Computed values

formula & case & functional & remark & N 1s BE (vs. E$_{vac}$ of the adsorbate-free surface, one-point calibration to experiment) [eV] & binding energy offset of the nitrogen 1s photoemission peak from the substrate's own peak [eV] \\
\hline
adsorbate-free β-Si$_{3}$N$_{4}$(0001) & surface N atom (bonded to H and 2 Si; 0.3 Å below the adsorbate-free surface's top heavy atom) beside reacted PH3 (split into PH2 (on Si) and H (on N)), θ = 0.67 nm⁻² & PBEsol ΔSCF on r²SCAN+rVV10 geometries & its lab check passed, but had no case like this; the surface is metastable, as it has a lower form; other products may be lower & 404.12 & 1.30 \\